DFT results

With rSCAN, we obtain for YScTa2O8 (P2) (remark: doubtful) a reciprocal of the direction-averaged inverse hole effective mass of 2.622 m_e.
With r²SCAN, we obtain for MgCdZn4O6 (P2/m) (-0.8% biaxial strain in the (001) plane) (remark: doubtful) a reciprocal of the direction-averaged inverse hole effective mass of 0.734 m_e.